Simulation summary

[DD-r²SCANH with spin-orbit coupling] rhombohedral La2InAlO6 in R-3, #148: theoretical band-gap energy = 6.94 eV
[r2SCAN] CaNiF6 in R-3: theoretical band-gap energy = 2.11 eV
[HSE06] monoclinic PtAuSe3 in C2/m, #12: theoretical band-gap energy = 0.60 eV
[DD-RSH-CAM with spin-orbit coupling] orthorhombic Na4HgAs2 in Immm, #71: theoretical band-gap energy = 1.66 eV